Simulation summary

Q: What does r2SCAN meta-GGA give for SrDy$_{2}$O$_{4}$ (Pnma, No. 62)?
A: The lattice thermal conductivity in its best direction at 600 K by the Boltzmann equation in r2SCAN is 3.63 W/(m K).